When KNaAg2Cl4 (Pmmm) is calculated with r2SCAN, the formation enthalpy is -1.37 eV atom⁻¹.

Experiment gives BaCO3 (Pnma) a formation enthalpy of -1218 kJ/mol (298 K). When witherite (BaCO3) (Pnma) is calculated with r2SCAN, the formation enthalpy is -2.45 eV atom⁻¹.

When Sr₄Sb₂O (No. 107) is calculated with r²SCAN+rVV10, the formation enthalpy is -1.84 eV atom⁻¹.

We ran PBEsol on Pt₂CuAg (No. 164) and found that its formation enthalpy is -0.09 eV atom⁻¹.

When BiTi₂NS₂ (No. 166) is calculated with r2SCAN, the formation enthalpy is -1.30 eV atom⁻¹.

We ran r²SCAN+rVV10 on Cs2ZrSnTe4 (C2/c) and found that its formation enthalpy is -0.98 eV atom⁻¹.

When TbPd₂Ge₂ (No. 139) is calculated with r2SCAN, the formation enthalpy is -0.85 eV atom⁻¹.

When LaAl2Ge2 (P-3m1) is calculated with r2SCAN, the formation enthalpy is -0.55 eV atom⁻¹.